Calculated properties

| Formula | Symmetry | Method | Remark | Formation energy [eV/atom] |
|---|---|---|---|---|
| BaZrHf2O7 | C2 | AM05 | doubtful: it includes the strain energy of another functional's geometry | -3.37 |
| LiBaSeF | P4/nmm | HSE06 hybrid DFT | doubtful: it includes the strain energy of another functional's geometry | -2.64 |
| SnAlTi4C2 | P-6m2 | PET-OMat-S (machine-learned potential) | - | -0.74 |
| Al4Ga2N3As3 | Cm | PET-OMAD-S (machine-learned potential) | - | -0.49 |
| SnSi7C2 | Cm | LAK | doubtful: it includes the strain energy of another functional's geometry | 0.28 |
| Sb2O2Se | Immm | HSE06 hybrid DFT | doubtful: it includes the strain energy of another functional's geometry | -0.63 |
| Al2Co | Fm-3m | HSE06 hybrid DFT | - | -0.10 |
| Ni2Cu2Al3 | I4mm | HSE06 hybrid DFT | - | -0.44 |